First-principles data

According to r2SCAN, the substitutional Mo-F pair (both on Cu sites) in Cu (copper) (space group Fm-3m, cubic) (108-site supercell, pair separation 2.10 Å, lattice-site separation 2.53 Å, 4 common host neighbors) has a d_min(F-Cu) of 2.40 Å and a displacement of F from the ideal lattice site of 0.35 Å.